[TASK] O on C's site with added H near the interface of nitrided SiO2 on the polar faces of 4H-SiC, depth 0.9 Å into 4H-SiC measured from interface 1, the (0001) Si face of 4H-SiC facing nitrided SiO₂ (remark: one site in one model; the same calculation in HSE06 missed its lab check): transition level above valence band of 4H-SiC (+3/+1) = 0.34 eV, transition level above valence band of 4H-SiC (+1/-1) = 2.35 eV